DFT results

Zr2Nb2Pd (I4/mmm, #139), neutral Zr-on-Pd antisite defect, supercell size: 25 atoms | rSCAN | N(E) within ~0.4 eV of EF: 1.027 states/eV per atom